{"formula": "TiAgGe", "sg": "I4/mmm", "xc": "PET-OMat-S (machine-learned potential)", "formation energy [eV per atom]": -0.3}
{"formula": "FeGaO₂Cl₂", "case": "two-dimensional crystal", "xc": "rSCAN", "remark": "doubtful", "electron affinity [eV]": 5.9}